Computed values

Compound & Space group & System & Method & Mean distance to the nearest neighbour [Å] & Distance between the film's outermost nuclei [Å] & Shortest distance between two atoms [Å] \\
\hline
Zr$_4$SiC$_2$P(11-20) surface & P-6m2 & 8.4 Å film & DFT-r2SCAN & 2.289 & 7.482 & 2.141 \\